{"formula": "C interstitial at the asymmetric Σ27 (1 -4 1)/(-11 -4 5) grain boundary in bcc Mo (θ = 35.4°)", "case": "MLIP stability rank 3/67 (rank 1 most stable), solute coverage 0.79 atoms/nm²", "xc": "PBEsol", "remark": "not checked against measurements", "segregation energy from its most stable site in bulk Mo (negative if bound) [eV]": -2.41}